{"formula": "LaYNi4", "sg": "F-43m", "xc": "PBEsol", "theoretical density [g/cm³]": 8.39, "DOS at E_F [per eV per atom]": 0.44}
{"formula": "HgY2S4", "sg": "Fd-3m", "xc": "r²SCAN", "theoretical density [g/cm³]": 4.70, "formation energy ΔE_cp relative to the most competing phases [meV per atom]": 16, "cohesive energy [eV per atom]": 4.70}
{"formula": "OsCrSr2O6", "sg": "I4/m", "xc": "PBE", "theoretical density [g/cm³]": 7.08, "formation energy ΔE_cp relative to the most competing phases [meV per atom]": 83, "cohesive energy [eV per atom]": 5.56}
{"formula": "MnCoRb2Se4", "sg": "C2", "xc": "r²SCAN", "theoretical density [g/cm³]": 4.18, "formation energy ΔE_cp relative to the most competing phases [meV per atom]": 18, "cohesive energy [eV per atom]": 3.37}
{"formula": "ThPO4F", "sg": "Pnma", "xc": "r²SCAN", "theoretical density [g/cm³]": 5.65, "cohesive energy [eV per atom]": 6.52}
{"formula": "TiRu2Sb", "sg": "I4/mmm", "xc": "r²SCAN", "theoretical density [g/cm³]": 9.98, "cohesive energy [eV per atom]": 5.43, "DOS at E_F [per eV per atom]": 0.40}
{"formula": "TiBe2O4", "sg": "R-3", "xc": "r²SCAN", "theoretical density [g/cm³]": 3.15, "formation energy ΔE_cp relative to the most competing phases [meV per atom]": 84, "cohesive energy [eV per atom]": 6.42}
{"formula": "BaFe2O4 (barium monoferrite)", "sg": "C2", "xc": "r2SCAN+U", "theoretical density [g/cm³]": 4.55, "formation energy ΔE_cp relative to the most competing phases [meV per atom]": -36, "measured": "BaFe2O4 (hexagonal, P63/mmc): density 4.78 g/cm³ (298 K, X-ray)"}
{"formula": "Nd2Te3 (neodymium sesquitelluride)", "sg": "Pnma", "xc": "HSEsol", "theoretical density [g/cm³]": 7.06, "formation energy ΔE_cp relative to the most competing phases [meV per atom]": -72, "measured": "density 7 g/cm³ (orthorhombic, 298 K)"}
{"formula": "V3HC2O2", "sg": "P-3m1", "xc": "PBE", "theoretical density [g/cm³]": 5.02, "cohesive energy [eV per atom]": 6.13, "DOS at E_F [per eV per atom]": 0.51}
{"formula": "Mg2Th", "sg": "P6/mmm", "xc": "r²SCAN", "theoretical density [g/cm³]": 5.81, "formation energy ΔE_cp relative to the most competing phases [meV per atom]": 21, "cohesive energy [eV per atom]": 3.11, "DOS at E_F [per eV per atom]": 0.74}
{"formula": "AgTl2BSe4", "sg": "P-1", "xc": "PBEsol", "theoretical density [g/cm³]": 7.25}